Calculated properties

According to PBEsol+DMFT, Fe5Co2Pd2Ni in No. 123 has a highest long-lived on-site d-electron moment in the paramagnetic (PM) phase of 2.553 μB and a largest instantaneous d-shell moment m_inst of 2.770 μB.
At the HSE06+D3(BJ) level, Ca2HFBr2 in No. 115 shows an isotropic shear modulus μ (Hill approximation) of 22.95 GPa, a VRH Young's modulus of 56.07 GPa, an elastic modulus C11 of 99.43 GPa, an elastic modulus C12 of 22.93 GPa, an elastic modulus C13 of 27.45 GPa and an elastic modulus C33 of 25.18 GPa.